{"compound": "NbSn3S8", "space_group": "P2/m, #10", "system": "isolated sheet, 1 layer thick", "method": "r²SCAN", "remark": "doubtful: the cells may differ in a second way, such as a distortion that only some of them made, so their differences needn't come from the stated change", "average DOS within approximately ±0.2 eV of the Fermi level [states/eV per atom]": 0.165}
{"compound": "Ti4Ir3", "system": "slab cut parallel to the (10-10) plane, with a thickness of about 13 Å", "method": "GGA-PBEsol", "remark": "doubtful: the average over energy may be far from the value at the Fermi level itself, and can even change the other way", "average DOS within approximately ±0.2 eV of the Fermi level [states/eV per atom]": 0.787}
{"compound": "Mg2ScZn", "space_group": "P4mm, #99", "system": "(110) surface, t_film = 4.4 Å", "method": "r²SCAN", "average DOS within approximately ±0.2 eV of the Fermi level [states/eV per atom]": 0.714}
{"compound": "BaAuAgGe2", "space_group": "I-4m2, #119", "system": "(100) surface, t_film = 9.1 Å", "method": "TASK", "average DOS within approximately ±0.2 eV of the Fermi level [states/eV per atom]": 0.351}